DFT results

sudovikovite (PtSe$_2$), hole transport by r2SCAN + SOC (remark: The undoped crystal's own electrons and holes change the coefficient by 10 μV/K or more up to 10²⁰ per cm³ at 300 K, up to 10²⁰ at 600 K and up to 10²¹ at 900 K, and the second set's often at heavier doping and lower temperature too. Those values, of which some even have their sign reversed, hang on the overlap, and on giving electrons and holes the same relaxation time. r2SCAN can close a real gap. HSE06 gives these bands no gap) -> thermoelectric power at 300 K and a carrier density of 1e+18 cm⁻³ -56 μV K⁻¹, thermoelectric power at 300 K and a carrier density of 1e+19 cm⁻³ -52 μV K⁻¹, thermoelectric power at 300 K and a carrier density of 1e+20 cm⁻³ -12 μV K⁻¹, thermoelectric power at 300 K and a carrier density of 1e+21 cm⁻³ 29 μV K⁻¹